Simulation summary

crystal & space group & system & method & remark & result \\
\hline
hexagonal La₂O₃ & - & nitrogen incorporated on the oxygen sublattice complexed with aluminum incorporated on the lanthanum sublattice, charge +2, at a 4-fold site of O, C1 symmetry, atom: the defect's Al, with 3 O and 1 N as neighbours & r2SCAN & - & largest wavenumber from the one-atom partial Hessian (rest of the lattice frozen) 545 cm^-1; single-atom vibrational frequency along the axis of intermediate stiffness with all other atoms frozen 476 cm^-1; ν̃_E (softest axis, all other atoms fixed) 441 cm^-1 \\
reaction Al(CH3)3* → Al(CH3)2* + CH3* on Al-terminated θ-CuAl2(001) precovered with 1.1 iPr-amd per nm² & - & 1.83 nm² cell, iPr-amd: N,N'-diisopropylacetamidinate & rev-vdW-DF2 & this method missed its lab check on clean surfaces' barriers & energy barrier for the surface reaction from the adsorbed initial state 0.32 eV; reverse activation barrier from the separately adsorbed products 0.44 eV; ETS − E(gas-phase reactant) -0.67 eV \\
bixbyite In₂O₃ & Ia3̄ & molybdenum incorporated on the indium sublattice complexed with gallium incorporated on the indium sublattice, charge +2, spin 1/2, on the In site with 6 O at a mean 2.19 Å and the In site with 6 O at a mean 2.19 Å, about C1 symmetry, nucleus: Ga with 5 O at 1.89 to 2.10 Å, part of the defect, 3.51 Å from the atom with the most spin & DD-PBE0 on HSE06 geometries & the isotropic part lacks core polarization & ⁶⁹Ga isotropic hyperfine coupling 13.1 MHz; ⁶⁹Ga anisotropic hyperfine parameter b (A∥ = a + 2b) 0.55 MHz \\
CH3O adsorbed on Ru(10-15) precovered with 1.8 PhEt per nm² & - & 1.69 nm² cell, PhEt: ethylbenzene & RPBE//rev-vdW-DF2 & the same calculation in rev-vdW-DF2 missed its lab check on clean surfaces; the clean surface's cell may differ in width & ΔΔE_ads vs. clean surface (positive = weaker binding) 0.31 eV \\
Pt₂Al₃ & P3̄m1 & free-standing 1.06 nm thick (01-12) film, 15-atomic-layer-thick film & r2SCAN & - & density of states at the Fermi level 0.240 states/(eV atom) \\
Al(CH₃)₂Cl adsorbate on the RhAl(110) slab with mixed Al–Rh termination and a pre-existing adlayer of 7.9 CH₃ units per nm² & - & 1.01 nm² of surface per periodic cell & rev-vdW-DF2 & - & net atoms-in-molecules (AIM) charge of the adsorbate -0.01 e; Δφ on adsorption 0.47 eV; highest harmonic vibrational frequency of the adsorbate 3009 cm^-1 \\
Si(100)-(2×1), with one Br on each dimer atom & - & one impact of a neutral 5 eV Cl atom, incident along the normal, on a line that passes 0.93 Å from Br 2.1 Å above the top and 0.70 Å from Si at the top, slab at 0 K & r²SCAN molecular dynamics & not checked against measurements; one trajectory, not a mean & final kinetic energy of the scattered Cl atom 1.36 eV; retained energy fraction of reflected Cl 27.2 %; final polar angle of the scattered Cl atom relative to the surface normal 52 deg; scattering angle of reflected Cl relative to the incident direction 128 deg \\
amorphous Ga-Zn oxide (Ga:Zn = 5:1) & - & O atom (bonded to 2 Ga and 1 Zn; 3.00 Å from the defect) at an O vacancy holding two H (charge +2; as one H on metal and a hydroxyl; the missing O was bonded to 3 Ga; nearest metals Ga at 1.9 Å, Ga at 2.0 Å, Ga at 2.1 Å, Zn at 3.0 Å and Ga at 3.1 Å) & HSE06 on r²SCAN geometries & such values missed their lab check; a learned potential made the glass & C_Q (e²qQ/h) of ¹⁷O 5.00 MHz \\
Mo₃Si & Pm3̄n & migration of the niobium interstitial & RPBE on r²SCAN geometries & not checked against measurements & migration barrier in all three dimensions 1.56 eV; formation energy of the highest transition state for Nb migration, referenced to bulk Nb 8.39 eV; ΔE (true interstitial − most stable form, on a host atom's site) 1.05 eV; migration barrier for purely interstitial diffusion, without occupying a host lattice site 0.95 eV \\
ZrO₂ in the polar orthorhombic Pca2_1 phase & - & (101) thin film, 0% biaxial misfit strain, collective polarization reversal passing through the tetragonal structure & r2SCAN & the same calculation in r2SCAN+rVV10 missed its lab check; real films switch at far lower fields & intrinsic coercive field from the maximum slope of the switching path, forward 11.1 MV/cm; intrinsic coercive field for backward switching, from the steepest slope of the energy path 10.8 MV/cm \\
step MoOCl₄* + H* → MoOCl₃* + HCl* on Mo(321) with a preadsorbed H coverage of 10.8 nm⁻² & - & 1.11 nm² of surface per periodic cell & RPBE//rev-vdW-DF2 & it may split as it lands; close to its periodic image, so may depend on the cell's size; the path's real top is probably higher; only an estimate, as no saddle converged; further bonds break past the saddle & barrier height from the separately adsorbed reactants 0.95 eV \\
zircon-type ZrSiO₄ & - & oxygen-site vacancy complexed with phosphorus incorporated on the silicon sublattice, charge -3, atom: O with 1 P at 1.68 Å and 2 Zr at 2.16 to 2.36 Å, 1.5 Å from the defect & HSE06 ΔSCF on r²SCAN geometries & such values missed their lab check & O 1s binding energy shift with respect to the pristine bulk -1.28 eV \\
Ge in place of one Ti atom 0.6 Å below the Si/Ti-terminated C54-TiSi2(131) surface & - & axes a < b < c, Ge relaxes off the site & rev-vdW-DF2 & - & height of the germanium atom over the uppermost atoms of the pristine surface 1.18 Å; off-center displacement of Ge 2.07 Å; Ge–Si NN distance 2.54 Å; Ge–Ti NN distance 2.66 Å; QTAIM charge of Ge -0.13 e; max. host atom displacement 0.45 Å \\
clean IrO₂(110) surface with an adsorbed Mo_5 cluster & - & unreacted adsorbed state & RPBE & the same calculation in r2SCAN+rVV10 missed its lab check; rests on an intact structure that is metastable against reacting with the surface; the thin slab distorts & E(heaped or upright) − E(flat-lying) -0.55 eV \\
product complex of the vapor-phase ligand redistribution TaH₃I₂ + SiH₄ → TaH₄I + SiH₃I & - & singlet state & ωB97M-V//ωB97X-D3(BJ) & not checked against measurements & enthalpy relative to the separated reactants at 298 K 43.3 kJ mol⁻¹ \\
dissociation of adsorbed CH₃OH to adsorbed CH₂OH and H on Ir(111) with 3.1 preadsorbed acetylacetonate ligands per nm² & - & 1.61 nm² cell, acac: acetylacetonate & rev-vdW-DF2 & the layer has a lower arrangement that the search missed; the search may have missed a lower arrangement of the layer & length of the breaking C-H bond in the transition state 1.45 Å; ν_imag of the transition state (magnitude, slab frozen) 759 cm^-1; net Bader charge of the adsorbate at the transition state 0.10 e; ZPE correction to the forward barrier -0.11 eV \\
monoclinic HfO₂ & P2₁/c & hafnium-site vacancy complexed with tungsten incorporated on the hafnium sublattice, charge -3, spin 1/2, about C1 symmetry, nucleus: O with 1 W at 1.96 Å and 2 Hf at 2.09 to 2.15 Å, 1.96 Å from the atom with the most spin & HSE06 & - & ¹⁷O Fermi contact term 0.12 MHz; A_dip(¹⁷O) (A∥ = A_iso + 2A_dip) -5.72 MHz; ¹⁷O quadrupolar coupling constant CQ -2.97 MHz; η 0.77; spin-up minus spin-down electron count in the atom's Voronoi cell 0.044 electrons; Np↑ − Np↓ in the atom's PAW sphere 0.013 electrons \\
amorphous GaZnO_x (Ga/Zn = 1/1) & - & Ga atom (bonded to 4 O; 2.82 Å from the defect) at an O vacancy holding one H (charge +1; as H on metal; the missing O was bonded to 2 Ga and 1 Zn; nearest metals Ga at 1.8 Å, Zn at 2.0 Å, Ga at 2.8 Å, Ga at 3.5 Å and Ga at 3.6 Å) & HSE06 on r²SCAN geometries & such values missed their lab check; a learned potential made the glass & ⁷¹Ga quadrupolar coupling constant C_Q 26.1 MHz \\
As vacancy with added S near the Al₂O₃/As-terminated In₀.₅Ga₀.₅As(001) interface & - & distance from interface 1 1.1 Å, within In₀.₅Ga₀.₅As, upper (001) face ending in As and adjoining Al₂O₃ & HSE06 & one site in one model; shallow levels aren't counted & stable charge state across the In₀.₅Ga₀.₅As band gap 1 e \\
As on Si's site near the interface of SiO2 on Si0.75Ge0.25(001) strained to Si & - & interface 1, depth 1.2 Å into a-SiO₂, 4 oxygen neighbors & HSE06 & one site in one model; shallow levels aren't counted; includes a wider rearrangement of the stack; the defect moves or rebonds away from this site & equilibrium charge state with EF = E_VBM of Si₀.₇₅Ge₀.₂₅ 1 e; equilibrium charge state with EF at the conduction band edge of Si₀.₇₅Ge₀.₂₅ -1 e \\
amorphous InZnO_x (In/Zn = 5/1) & - & H atom (neighbours Zn at 1.69 Å (which has 3 O), In at 1.98 Å (5 O); nearest O at 2.57 and 2.60 Å) at interstitial H (charge -1; as H on metal; nearest metals Zn at 1.7 Å, In at 2.0 Å, Zn at 2.5 Å, Zn at 3.2 Å and In at 3.3 Å) & r2SCAN & such values missed their lab check, which had only other elements; a learned potential made the glass; usually not the lowest form at this charge & ²H quadrupolar coupling constant (C_Q) 0.036 MHz; quadrupole asymmetry parameter η 0.84 \\
interstitial H near the interface of SiO₂ on the polar faces of Al₀.₂₅Ga₀.₇₅N & - & 2.4 Å into amorphous SiO₂ from interface 2, N face (0001̄) of Al₀.₂₅Ga₀.₇₅N against SiO₂, bonded to 1 O at charge +1 and to 1 Ga at charge -1 & r2SCAN & one site in one model; its depth differs with its charge; the same calculation in HSE06 missed its lab check & ε(+1/-1) − E_VBM, Al₀.₂₅Ga₀.₇₅N 2.61 eV \\
B(CH₂CH₃)(CH₃)₂ + Zn(C₂H₅)₂ → B(CH₂CH₃)₂(CH₃) + Zn(C₂H₅)(CH₃) (gas-phase ligand exchange) & - & - & PW6B95-D3(BJ)//ωB97X-D3(BJ) & not checked against measurements & enthalpy of the singlet transition state for step 2 of 2 relative to the separated reactants at 298 K 5.1 kJ mol⁻¹ \\
Co(0001) clean surface & - & reaction SiH3(NiPr2) → SiH3* + NiPr2* (dissociative adsorption), cell cross-section 0.84 nm² parallel to the surface & rev-vdW-DF2//r²SCAN+rVV10 & not checked against measurements; crowded by its periodic images & E(product) − E(separated reactants) -1.91 eV \\